Computed values

Crystal  Symmetry  Functional  Remark  Average electron effective mass [m_e]
SbAsV2O8  P2, #3  AK13  -  1.53
AuLi2PSe4  I-42m  mTASK  doubtful  0.29
TaCsTeO6  P312, #149  r2SCAN  -  0.66
Ca2PBr  R-3m, #166  GLLB-SC  -  0.48